Crystal	Space group	Method	Energy of formation [eV per atom]	lab value
Ca3WO6	R-3	r²SCAN	-3.07	Ca3WO6 (P21/c): formation enthalpy = -2933 kJ/mol, or -3.0399 eV/atom (298 K)
Mg3CoO4	I-43m	r²SCAN+U	-2.59	-
ZrNbNi6	P-6m2	r²SCAN	-0.35	-
CsSc12Te15	P-62m	r²SCAN+rVV10	-1.41	-